Calculations on HfTiS4 (C2/c) (on the lattice of HfZrS4) with HSE06 yield a calculated bandgap energy of 1.40 eV.

Calculations on Ta5Ru3 (Cmmm) with PBEsol yield a mean atomic volume of 15.9 A^3/atom.